DFT results

Calculations on a Zn atom (bonded to 4 O; 3.25 Å from the defect) at an O vacancy holding one H (charge +1; as H on metal; the missing O was bonded to 1 Ga and 2 Zn; nearest metals Ga at 1.7 Å, Zn at 2.2 Å, Zn at 2.3 Å, Ga at 3.2 Å and Ga at 3.4 Å) in InGaZnO4 in the amorphous state with HSE06 on r2SCAN geometries (remark: such values missed their lab check; a learned potential made the glass) yield a C_Q(⁶⁷Zn) of 17.7 MHz.